Computed values

According to transition-state theory on rev-vdW-DF2//r2SCAN+rVV10, the reaction [C6H5N]H* + HfCl4 → [C6H5N]HfCl3* + HCl at a full inhibitor layer of aniline (bound by aniline + NH2* → C6H6N* + NH3; 3.8 per nm²), less one molecule per cell, on aminated (001) facet of monoclinic HfO2 with bridge sites occupied by NH2 at 3.8 groups/nm² and OH at 3.8 groups/nm² (1.06 nm² cell, gas at 10 Pa) (remark: not checked against measurements; from a constrained structure, not a true saddle; the slab has a lower form; the true top may be higher; with estimated vibrations) has a lg(r_net / s⁻¹) per site, competing pathways excluded, T = 150 °C of -1.5, a lg(r_net / s⁻¹) per site, competing pathways excluded, T = 250 °C of 1.1 and a lg(r_net / s⁻¹) per site, competing pathways excluded, T = 350 °C of 1.0.
According to transition-state theory on rev-vdW-DF2//r2SCAN+rVV10, the reaction RuO4 → RuO4* (between the inhibitors) at a full inhibitor layer of butanoic acid (bound by nPrCOOH → C4H7O2* + ½ H2; 6.3 per nm²) on clean Ru(0001) (1.57 nm² cell, gas at 10 Pa) (remark: not checked against measurements; from a constrained structure, not a true saddle; the adsorbed precursor is ionized, so this holds only at about one per cell; the inhibitors move aside, over an unknown barrier; the top may be a constrained point on the way into the layer; with estimated vibrations) has a decadic logarithm of the rate coefficient in s⁻¹ for reaction out of the adsorbed state at 250 °C of -13.7.
At the transition-state theory on optB88-vdW//r2SCAN+rVV10 level, the reaction Ru(EtCp)* + H2 → RuH(EtCp)* + H* (with that H on an atom that held the fragment) on TiN(111), with a full layer of O in the places of the next N, and H on one O in three, carrying the product of O-H* + Ru(EtCp)2 → O-Ru(EtCp)* + EtCpH (0.93 nm² cell, gas at 10 Pa) (remark: not checked against measurements; the precursor's own reaction is doubtful; the product can fall back, so it assumes a further step that takes 1 s; the reference surface relaxed to a lower form) shows a lg(r_net / s⁻¹) per site, competing pathways excluded, T = 150 °C of -16.3, a lg(r_net / s⁻¹) per site, competing pathways excluded, T = 250 °C of -15.3, a lg(r_net / s⁻¹) per site, competing pathways excluded, T = 350 °C of -14.6 and a lg(r_net / s⁻¹) per site, competing pathways excluded, T = 450 °C of -14.1.
According to transition-state theory on r2SCAN+rVV10, the reaction Ru(EtCp)(NC4H4) → C11H12NRu* + H* (by C-H scission; Ru(EtCp)(NC4H4) = (ethylcyclopentadienyl)(pyrrolyl)ruthenium) at a full inhibitor layer of butanethiol (bound by BuSH → C4H9S* + ½ H2; 6.1 per nm²) on clean Cu(111) (1.48 nm² cell, gas at 10 Pa) (remark: not checked against measurements; a surface atom is drawn up, over an unknown barrier; from a constrained structure, not a true saddle; the final products' energy is unknown; with estimated vibrations) has a lg(r_net / s⁻¹) per site, competing pathways excluded, T = 150 °C of -51.7, a lg(r_net / s⁻¹) per site, competing pathways excluded, T = 250 °C of -41.9 and a lg(r_net / s⁻¹) per site, competing pathways excluded, T = 350 °C of -35.2.
According to transition-state theory on optB88-vdW//r2SCAN+rVV10, H2 adsorbed on a full inhibitor layer of pyrrole (bound by pyrrole → C4H4N* + ½ H2; 4.7 per nm²) on bare W(110) (1.48 nm² cell, gas at 10 Pa) (remark: r2SCAN+rVV10 missed its lab check on layers' densities and losses) has a log10(equilibrium coverage) of the molecularly adsorbed species at 250 °C, as a fraction of sites and with reactions neglected of -10.4.
According to transition-state theory on r2SCAN+rVV10, the reaction Mo(CO)6 → Mo(CO)5* + CO on hydroxylated α-cristobalite SiO2(101) (4.9 single silanols/nm²) (1.63 nm² cell, gas at 10 Pa) (remark: this method missed its lab check on sticking probabilities) has a k_B T² d ln k/dT for the reaction from the adsorbed state at 250 °C of 1.30 eV, a log10 of the pre-exponential factor for the reaction from the adsorbed state in s⁻¹ at 250 °C of 13.0, a decadic logarithm of the rate coefficient in s⁻¹ for reaction out of the adsorbed state at 250 °C of 0.5, a log10(k_rev/s⁻¹) at 250 °C of 6.6 and a log10 of the reactive sticking probability at 250 °C of -11.9.